Simulation summary

Q: What does ωB97M-V/SMD//B3LYP-D4 with no outer waters give for [MoF<sub>5</sub>(H<sub>2</sub>O)]2- in aqueous media (S = 3/2 state in an octahedral environment)?
A: The lowest Wiberg index of any molybdenum–fluorine bond is 0.41, the WBI_max(Mo–F) is 0.46 and the WBI for the Mo–O<sub>water</sub> bond is 0.26.

Q: What does ωB97M-V/SMD//B3LYP-D4 with no outer waters give for aqueous-phase [MoF<sub>2</sub>(OH)<sub>2</sub>(H<sub>2</sub>O)<sub>2</sub>]− (S = 3/2 state in an octahedral environment)?
A: The lowest Wiberg index of any molybdenum–fluorine bond is 0.41, the WBI_max(Mo–F) is 0.47, the min. Mo–O(hydroxo) Wiberg bond order (WBO) is 0.52, the largest Mo–hydroxide Wiberg bond order is 0.58, the min. Mo–O(aqua) Wiberg bond order (WBO) is 0.24 and the max. WBI(Mo–OH2) is 0.26.

Task: estimate the ωB97M-V/SMD//B3LYP-D4 with no outer waters result for aqueous-phase [MoO<sub>2</sub>F<sub>2</sub>(OH)]− (distorted trigonal bipyramidal, singlet).
Answer: lowest Wiberg index of any molybdenum–fluorine bond 0.49, WBI_max(Mo–F) 0.52, lowest Wiberg bond index (WBI) among the molybdenum–oxo bonds 1.68, highest Mo–oxo Wiberg bond order 1.71 and Wiberg index W_Mo–OH 0.73

Task: estimate the ωB97M-V/SMD//B3LYP-D4 with no outer waters result for aqueous-phase [MoOF<sub>5</sub>]− (octahedral structure, 2S + 1 = 1).
Answer: lowest Wiberg index of any molybdenum–fluorine bond 0.44, WBI_max(Mo–F) 0.67 and Mo–O(oxo) Wiberg bond order 1.90